| crystal | symmetry | system | method | result |
|---|---|---|---|---|
| MgCd2Sn2S5 | R-3m | - | PBE0-1/3 | calculated smallest valence-to-conduction band gap at the same k-point 1.974 eV |
| RaAs2O6 | P-31m, trigonal | +0.8% uniaxial strain along [1-100] | B1WC | calculated band gap E_g 4.9 eV |
| HfTiZr2Ta4Ge4 | P4mm, tetragonal | +2% uniaxial strain along [100], other dimensions held | OFR2 | density of states within about 0.4 eV of the Fermi energy 0.546 states/eV per atom |
| Zn2PtO4 | Imma, orthorhombic | Imma order with 46% unlike pairs | r2SCAN | total energy with respect to the Cmmm-ordered phase 206.7 meV per atom |
| antiperovskite FeCo3N | - | - | r2SCAN+SOC | density of states within about 0.2 eV of the Fermi energy 0.595 states/eV per atom; largest local magnetic moment (spin contribution) 3.229 Bohr magnetons; largest magnitude of the atomic orbital moment μ_L 0.064 Bohr magnetons |
| ScIrCoSi | F-43m, cubic | - | PBEsol | magnetization M 0.2 μB per atom |
| Mg3CdN2O | P4/mmm, tetragonal | - | PBEsol | mean atomic volume 12 Å^3/atom |
| Ni10SnSiSe4 | Cmmm, orthorhombic | -2.4% uniaxial strain along [001], other dimensions held | N12 | density of states within about 0.4 eV of the Fermi energy 0.577 states/eV per atom |
| Pt3Cu2Zn3 | Immm | - | r2SCAN | density of states within about 0.2 eV of the Fermi energy 0.227 states/eV per atom |
| Ta2Pt2GeSi | Pmc21 | on the lattice of Ta2Ni2GeSi | PBEsol | density of states within about 0.4 eV of the Fermi energy 0.475 states/eV per atom |
| Zr2CrMnCo2 | Cmcm | - | PET-OMat-S (machine-learned potential) | mean atomic volume 14 Å^3/atom |
| MgAg2ZrSe4 | I-4, tetragonal | on the lattice of MgAg2TiSe4 | PET-OMat-S (machine-learned potential) | C44 8.55 GPa; isotropic Poisson ratio (VRH) 0.437; v_L (polycrystal) 3.646 km/s; S-wave velocity of the polycrystalline material 1.219 km/s; θ_D from elastic constants 138.2 K |
| LiRhS2 | R-3m, rhombohedral | - | PBEsol | bulk modulus B_0 73 GPa |
| Mo3MnSn2C2 | P3m1, trigonal | on the lattice of Mo3MnGa2C2 | PBEsol | magnetization M 0.0 μB per atom |
| Ti3Ag3Pt2 | R-3m, rhombohedral | - | PBEsol | ΔH_f -0.2 eV atom⁻¹ |
| CoPtNiSi3 | Pmm2, orthorhombic | -1% biaxial strain in the (100) plane | LDA | density of states within about 0.2 eV of the Fermi energy 0.555 states/eV per atom |